DFT-PBEsol gives hexagonal IrCuAl$_2$ (P6$_3$mc, no. 186) a wavenumber of the lowest-lying optical phonon at the Brillouin zone centre (negative if imaginary) of 59.21 1/cm.

EAM (force field) predicts that monoclinic TiW$_2$ (C2/m, no. 12) has a mean atomic volume of 16.5 Å³ per atom.